- gas-phase reaction Al(N(CH3)2)2(MeCp) → AlH(N(CH3)2)2 + cyclo[C(CH2)CHCHCHCH]: PBE0-D3(BJ) (remark: not checked against measurements) ΔHr(T = 298 K) 184.3 kJ/mol, reaction entropy change, ΔSr, at 298 K and 1 bar 174 J/(mol K)
- amorphous gallium zinc oxide (1:2 Ga:Zn) with one O replaced by N, at an O position whose bonds to Zn were 1.95, 1.97, 2.00 and 2.02 Å long before the defect was created: DD-PBE0 (remark: a learned potential made the glass; not checked against measurements, and a related check on crystals missed; a single hole may be bound too weakly; one site in one model) effective U parameter (correlation energy) 0.71 eV
- one Br atom on free-standing monolayer h-BN with a four-atom hole (one N and its three neighbours) whose 6 rim atoms are replaced by O, where it lands: r²SCAN+rVV10 distance from the midplane of the sheet 2.45 Å, Bader effective charge of Br -0.05 e, magnetic moment in the PAW sphere of Br 0.64 μB, d_min(guest Br–sheet O) 3.02 Å, largest sheet-atom displacement 0.06 Å, magnetic moment from the integrated net spin density 1 μB
- OH-terminated a-MoO3 (4.1 OH/nm²) as a model for molybdenum native oxide, reaction O-H* + HfCl4 → O-HfCl3* + HCl, 1.46 nm² of surface per supercell: r²SCAN+rVV10 (remark: one patch of a glass that a learned potential made) transition-state Bader charge of the reacting H atom 0.48 e, transition-state Bader charge of the reacting Hf atom 2.54 e, transition-state Bader charge of the reacting Cl atom -0.47 e
- an O vacancy holding one H in amorphous In-Ga-Zn oxide (In:Ga:Zn = 3:2:1), Fermi level at the conduction band minimum, against ½O2 and ½H2: HSE06 (relaxed in HSE06) (remark: a learned potential made the glass; not checked against measurements; some of its traps are shallow in r2SCAN, and may ionise in a larger cell) formation energy spread (1σ) over sites at charge -1 0.42 eV
- process e⁻ + Mo(NH2)2 → Mo(NH2) + NH2⁻ (dissociative attachment, gas phase): B2GP-PLYP-D3(BJ)//ωB97X-D3(BJ) (remark: not checked against measurements; a structure keeps a stray imaginary mode) thermochemical threshold Eth(0 K) 3.02 eV
- wurtzite zinc monoxide (P6_3mc, no. 186), cobalt interstitial defect: hybrid DFT (HSE06) (remark: a lower state may be missing; this method missed its lab check on levels) ZPL position for hole capture by a center of charge +1 2.36 eV, reorganization energy for hole capture by the q = +1 defect 1.66 eV
- SiH2I2 on the Si-terminated C49-TiSi2(021) surface (a < c < b): detailed balance with unit sticking on rev-vdW-DF2 (remark: this method missed its lab check on binding energies) log10(kd/s⁻¹) for desorption at 200 °C 12.2, log10(kd/s⁻¹) for desorption at 300 °C 12.9, log10(kd/s⁻¹) for desorption at 400 °C 13.3
- clean Ru(0001), reaction [CHO2]* + Ru(EtCp)2 → EtCp* + [CHO2]Ru(EtCp)* (Ru(EtCp)2 = bis(ethylcyclopentadienyl)ruthenium) at a full inhibitor layer of HCOOH (bound by HCOOH → CHO2* + ½ H2; 7.6 per nm²), 1.57 nm² of surface per supercell: optB88-vdW//r²SCAN+rVV10 (remark: not checked against measurements; from a constrained structure, not a true saddle; its electronic state is in doubt) ETS − E(separated reactants) 4.05 eV, transition-state energy relative to the adsorbed state 5.09 eV
- amorphous 5:1:6 indium-gallium-zinc oxide, O atom (bonded to 2 In and 2 Zn; 3.42 Å from the defect) at an O vacancy holding one H (charge -1; as H on metal; the missing O was bonded to 1 In, 1 Ga and 2 Zn; nearest metals Zn at 1.9 Å, Ga at 1.9 Å, In at 2.2 Å, Zn at 2.3 Å and Zn at 3.4 Å): DFT (r2SCAN) (remark: not checked against measurements; a learned potential made the glass; it may ionize in a larger cell; metals trap two of the electrons, and in HSE06 such forms are almost never as stable as charge +1; without the cell's charged background, about 0.2 eV higher per unit of positive charge; with the core hole its sign may differ) ΔEB(O 1s, initial state) with respect to the pristine-film O average 0.06 eV, initial-state ΔBE(O 1s) vs. the same atom without the defect 0.11 eV
- third transition state in the aqueous cleavage of the Zn-O bond of Zn(OH)(H2O)2-OZn(OH)(H2O)2 (a cluster model of an oxide of In, Ga, Zn or Sn, such as IGZO or ITO) by two HF, 3 further explicit waters, etchant at 1 mol/L, its parts already together, a path on which the metal first binds the new group; at this point: Zn-O breaks: ωB97M-V/SMD//B3LYP-D4 net atomic charge of the zinc centre from intrinsic atomic orbitals 1.57 e, IAO atomic charge on the departing O atom -0.88 e
- loss of H⁺ from [FeF(H2O)5]⁺ to give [FeF(OH)(H2O)4] in water: ωB97M-V/SMD//B3LYP-D4 with 12 explicit outer waters (remark: this method missed its lab check; the method's mean absolute error on like measurements is 1.6 log units) negative base-10 logarithm of the acid dissociation constant at 25 °C 10.3, standard free energy of reaction (ΔG°_r, 25 °C) 58.7 kJ/mol
- a single Ru adatom at a B step (with a triangular microfacet) of Cu(111): DFT (PBEsol) (remark: the same calculation in r2SCAN+rVV10 missed its lab check on metal adatoms; the adatom is metastable, as it's lower once it enters or rearranges the surface) ΔE_ads at the bottom of the step, from the free atom (negative for exothermic adsorption) -5.114 eV
- H-Si(111) surface with each top Si atom singly terminated, etch step (*Si)Si(OH)3 + HF(g) → *SiH + SiF(OH)3(g) (HF breaking the last Si-Si back bond), simulation box with 1.15 nm² in-plane area: transition-state theory on HSE06-D3(BJ)//r²SCAN+rVV10 (remark: r2SCAN+rVV10 missed its lab check on barriers) common logarithm of the rate in s⁻¹ per empty site for crossing the barrier from the gas at 1 Torr and 25 °C -18.1, common logarithm of the rate in s⁻¹ per empty site for crossing the barrier from the gas at 1 Torr and 250 °C -9.5, common logarithm of the rate in s⁻¹ per empty site for crossing the barrier from the gas at 1 Torr and 600 °C -4.9, log₁₀ of the surface reaction rate constant k (s⁻¹) from the adsorbed state at 25 °C -15.8, log₁₀ of the surface reaction rate constant k (s⁻¹) from the adsorbed state at 250 °C -3.8, log₁₀ of the surface reaction rate constant k (s⁻¹) from the adsorbed state at 600 °C 2.5
- the gas-phase ion-pair formation e⁻ + NiOBr → NiBr⁺ + O⁻ + e⁻: PBE0-D3(BJ)//ωB97X-D3(BJ) (remark: not checked against measurements; a ground state's spin is unsure) thermochemical threshold Eth(0 K) 10.86 eV
- solid Ti2(C6H12O2)2(dmae)4 (C6H12O2 has SMILES CC(C)([O-])C(C)(C)[O-]), molecular crystal, space group P-1, 1 formula unit per primitive cell: rev-vdW-DF2 D_calc 1.274 g/cc